| formula | symmetry | case | functional | remark | result |
|---|---|---|---|---|---|
| BN | F-43m | Cu atom occupying a B lattice site, charge 0, spin 1, about C2v symmetry, nucleus: N with 4 B at 1.54 to 1.57 Å, 3.93 Å from the atom with the most spin, mean of 4 alike | DD-PBE0 on HSE06 geometries | - | ¹⁴N isotropic hyperfine coupling constant 1.57 MHz; axial part b of the ¹⁴N hyperfine interaction (A∥ = a_iso + 2b) 0.50 MHz; CQ(¹⁴N) -0.27 MHz; N↑ − N↓ in the atom's Voronoi cell 0.014 electrons |
| w-aluminium nitride | - | point defect Ni_Al, charge -2, spin 1/2, about Cs symmetry, nucleus: N with 4 Al at 1.88 to 1.90 Å, 3.18 Å from the atom with the most spin | DD-PBE0 on HSE06 geometries | - | ¹⁴N isotropic hyperfine coupling constant 2.44 MHz; axial part b of the ¹⁴N hyperfine interaction (A∥ = a_iso + 2b) 0.50 MHz; CQ(¹⁴N) -0.08 MHz; N↑ − N↓ in the atom's Voronoi cell 0.008 electrons |
| wurtzite GaN | P63mc | F on N's site next to In on Ga's site, charge +1, spin 1/2, about Cs symmetry, nucleus: N with 3 Ga at 1.92 to 1.93 Å and 1 In at 2.12 Å, 2.12 Å from the atom with the most spin, mean of 2 alike | DD-PBE0 on HSE06 geometries | this charge is never the stable one | ¹⁴N isotropic hyperfine coupling constant 17.7 MHz; axial part b of the ¹⁴N hyperfine interaction (A∥ = a_iso + 2b) 2.98 MHz; CQ(¹⁴N) -0.24 MHz; N↑ − N↓ in the atom's Voronoi cell 0.060 electrons |
| β-trisilicon tetranitride | P6_3/m | Al_Si–Mg_Si center, charge 0, spin 1/2, about C1 symmetry, nucleus: N with 2 Si at 1.65 to 1.66 Å and 1 Mg at 1.91 Å, 3.11 Å from the atom with the most spin | DFT-HSE06 | - | ¹⁴N isotropic hyperfine coupling constant 1.82 MHz; axial part b of the ¹⁴N hyperfine interaction (A∥ = a_iso + 2b) 1.97 MHz; CQ(¹⁴N) 1.30 MHz; EFG asymmetry parameter η 0.40; N↑ − N↓ in the atom's Voronoi cell 0.036 electrons; s contribution to the site's PAW-sphere spin magnetisation 0.001 electrons |